DFT results

- hexagonal ScCuIn (P-62m, No. 189): r2SCAN formation energy -0.4 eV per atom
- MgAg2GeSe4 (I-4): HSE12 calculated widest gap near the Fermi level 1.950 eV, calculated gap between filled and empty levels 1.950 eV